compound & symmetry & system & method & remark & result \\
\hline
CsRbH2Cl4 & I422 & - & vdW-DF-cx & - & C44 3.14 GPa; isotropic Poisson ratio (VRH) 0.345; longitudinal wave velocity of the polycrystalline aggregate 2.795 km s⁻¹; polycrystalline shear wave velocity 1.361 km s⁻¹; Debye temperature from elastic wave velocities 150.5 K \\
ZrNiAuAl (10-10) & P-3m1 & 7.4 Å film & DFT (r2SCAN) & - & surface formation energy 2.13 J/m² \\
ordered GeSe0.625S0.375 & Cm & - & vdW-DF & doubtful: it includes the strain energy of another functional's geometry & excess enthalpy over a mechanical mixture of P3m1 GeS and P3m1 GeSe 4.726 meV/atom \\
SrPdP & P2_13 & Ag on the Pd site (Ag_Pd), 1 in 8 & r2SCAN+rVV10 & - & energy of substitution 1.26 eV \\
ordered AlAs0.5Sb0.5 & R-3m & - & optB88-vdW & - & computed bandgap energy 0.00 eV \\
TiMoC & I4_1md & - & DFT (LDA) & doubtful: it includes the strain energy of another functional's geometry & heat of formation -0.43 eV atom⁻¹ \\
Ge2Si (110) & Cmc2_1 & 11.8 Å film, hydrogen-capped & DFT (LDA) & - & IP 4.42 eV \\
rocksalt SrTe & Fm-3m & - & rev-vdW-DF2 & - & mean atomic volume 37.4 Å³ per atom \\
La2Pd6Zn (10-10) & P-3m1 & 9.9 Å film & DFT (r2SCAN) & - & mean NN distance 2.591 Å; vertical distance between the film's topmost and bottommost nuclei 8.132 Å; minimum distance between any two atoms 2.477 Å \\
Sn2Se3 & R-3m & nanosheet, 1 layer & HSE06+D3(BJ) & - & computed bandgap energy 0.00 eV \\
Ag5Al3 & R3m & In substituting for Ag (site 4 of 5), 1 in 20 & DFT (r2SCAN) & - & electronic density of states near the Fermi level (within about 0.4 eV) 0.269 states/eV per atom \\
MgAlB4 (11-20) & P6/mmm & 9.1 Å film & DFT (r2SCAN) & - & electronic density of states near the Fermi level (within about 0.2 eV) 0.190 states/eV per atom \\